trigonal Ti3TeS5 (P3m1, no. 156) by r2SCAN+rVV10 (remark: metallic, and in good metals electrons carry most of the heat) -> K/G 1.49, longitudinal sound velocity 4.39 km s⁻¹, transverse speed of sound 2.61 km s⁻¹, Debye velocity 2.89 km s⁻¹, Debye temperature T_D 314 K, minimum lattice thermal conductivity 0.71 W m⁻¹ K⁻¹
hexagonal MgAl3 (P63/mmc, no. 194) by r2SCAN meta-GGA -> abs(C_Q) for Al 0.593 MHz, highest nuclear quadrupole resonance frequency of aluminum 0.177 MHz